{"formula": "BaNi₂P₂", "sg": "I4/mmm", "xc": "phonons alone in r2SCAN, at 300 K", "electronic mean free path ℓ at T = 300 K calculated with r²SCAN [nm]": 3.5}
{"formula": "TiOF", "sg": "P4/mmm", "xc": "DFT (PBEsol)", "frontier d-band width W [eV]": 7.52, "maximum hopping amplitude t_max of the frontier d bands [eV]": 0.605, "energy spread of the frontier d-orbital levels [eV]": 2.52}